gaseous trimethylborane (BMe3), B atom (bonded to 3 C), in the isolated-molecule limit | r²SCAN+rVV10 | d_B-C: 1.57 Å